Within r2SCAN+rVV10, the band of the umbrella of CH3 bonded to N (3 modes per cell) at the reacting site after the step Si-H* + Hf(NEtMe)4 → Si-Hf(NEtMe)3* + HNEtMe on hydrogen-terminated silicon (100)-(2×1) with one hydrogen atom at each end of every dimer (1.2 nm² supercell) (remark: not checked against measurements; this method's intensities are noisy on Si and Ge, and weak ones by twofold or more; the product may have lower forms) is found to have a per-cell infrared absorption intensity for light polarized normal to the surface of 2.3 km/mol. Within GGA-PBEsol, the band of the antisymmetric C-H stretch of CH3 bonded to Si (4 modes per cell) at the reacting site after the step O-H* + SiMe2(NMe2)2 → O-SiMe2(NMe2)* + HNMe2 on (101)-oriented alpha-cristobalite SiO<sub>2</sub> with 4.9 Q3 Si-OH surface sites per nm² (1.6 nm² supercell) (remark: not checked against measurements; the product may have lower forms) is found to have a per-cell infrared absorption intensity for light polarized normal to the surface of 2.5 km/mol. The band of the antisymmetric N-H stretch of weakly hydrogen-bonded NH2 bonded to Si (4 modes per cell) at the reacting site after the step N-H* + MoF6 → N-MoF5* + HF on NH<sub>2</sub>/NH-terminated β-Si<sub>3</sub>N<sub>4</sub>(0001) (6.0 NH<sub>2</sub> nm⁻², 6.0 NH nm⁻²) (1.5 nm² supercell) was studied in GGA-PBEsol (remark: not checked against measurements; the product may have lower forms; rough, from few k-points), where its per-cell infrared absorption intensity summed over x and y in the surface plane equals 410 km/mol.